Q: What does r2SCAN+rVV10 give for the reaction [C8H18O3P]* + Ru(tmm)(CO)3 → [C8H18O3P]Ru(tmm)(CO)2* + CO (Ru(tmm)(CO)3 = tricarbonyl(trimethylenemethane)ruthenium) at a full inhibitor layer of octylphosphonic acid (bound by OctPO3H2 + OH* → PC8H18O3* + H2O; 0.7 per nm²) on methylated a-SiO2 (SiOCH model) with 2.8 Si-CH3 and 1.4 OH per nm² (simulation cell cross-section 1.45 nm²) (remark: an unconfirmed saddle; one patch of a glass that a learned potential made; the slab may have a lower form)?
A: The reacting Ru–O bond distance at the saddle point is 2.73 Å and the reacting Ru–C bond distance at the saddle point is 2.72 Å.

Task: estimate the optB88-vdW//rev-vdW-DF2 result for Rh(CO)2 adsorbed on RhSi(011) (MnP type, b < a < c setting) with Si termination (remark: the same calculation in rev-vdW-DF2 missed its lab check).
Answer: formation energy ΔEf with respect to solid rhodium and gaseous CH4, H2O and H2 2.06 eV

Task: estimate the scalar-relativistic r2SCAN result for a two-atom system of uncharged He and I in free space (lowest electronic state identified).
Answer: HOMO energy at 1.4 Å -4.23 eV, HOMO energy at 1.5 Å -4.88 eV, HOMO energy at 1.6 Å -5.51 eV, HOMO energy at 1.8 Å -6.57 eV, HOMO energy at 2 Å -6.87 eV and HOMO energy at 2.2 Å -6.89 eV

Q: What does r2SCAN with HSE06 band edges give for H(N) in Al7 In1 N8 (Cm) (at the 4b lattice site of an ordered alloy, surrounded by 3 aluminum and 1 indium atoms averaging 1.92 Å from the site) (remark: a further charge may be stable)?
A: The q_max (stable charge states) is 2 e and the lower limit of the stable charge states is 0.00 e.

Task: estimate the transition-state theory on optB88-vdW//r2SCAN+rVV10 result for the reaction MoF6 → MoF5* + F* at a full inhibitor layer of acetic acid (bound by AcOH → C2H3O2* + ½ H2; 7.4 per nm²), less one molecule per cell, on W (110), bare (lateral cell area 1.48 nm², under 10 Pa of gas) (remark: not checked against measurements; each molecule is taken to wait as the bound ion; the adsorbed precursor is ionized, so this holds only at about one per cell; with estimated vibrations).
Answer: activation energy for reaction out of the adsorbed state from the Arrhenius equation at 400 °C 1.31 eV, log10 of the rate constant from the adsorbed state in s⁻¹ at 400 °C 2.2 and log₁₀ of the forward reaction rate per surface site (s⁻¹) at 400 °C, back reaction ignored 2.1

Q: What does GGA-PBEsol give for a random distribution of Sc on the Al sublattice of Al3 Sc1 (Pm-3m) (c = 5.8/100 per lattice site, or 8% relative to Al sites only)?
A: The DOS at EF is 0.48 states/(eV atom).

Task: estimate the r2SCAN+rVV10 result for wz-GaN:Ca,Si with 4.17% Ca and 4.17% Si as percentages of all cation sites (zero pressure, one Ga44Ca2Si2N48 SQS) (remark: this method missed its lab check).
Answer: ε∞ perpendicular to c 5.37 and high-frequency dielectric constant parallel to the c axis 5.52

Q: What does HSE give for a doubly H-occupied O vacancy in amorphous indium gallium zinc oxide (In:Ga:Zn = 4:2:3) (remark: a learned potential made the glass; not checked against measurements; in r2SCAN it would probably ionise first at some sites; a larger cell would probably lower r2SCAN's barrier at most sites)?
A: The standard deviation across sites of the lowest single-step barrier for H2 formation from two metal-bound H atoms in charge state 0 is 0.32 eV.